{"formula": "bare cubic TaN(100), distorted", "case": "reaction Ru(dmbd)(CO)3 → C9H9O3Ru* + H* (by C-H scission, with the H going to the surface's N; Ru(dmbd)(CO)3 = tricarbonyl(2,3-dimethylbutadiene)ruthenium), 1.54 nm² cell", "xc": "r²SCAN+rVV10", "remark": "a structure isn't fully relaxed; the ideal slab's distortion is peculiar to this cell", "transition-state Bader charge of the reacting Ta atom [e]": 2.08, "transition-state Bader charge of the reacting N atom [e]": -1.70, "transition-state Bader charge of the reacting C atom [e]": -0.64, "transition-state Bader charge of the reacting H atom [e]": 0.34}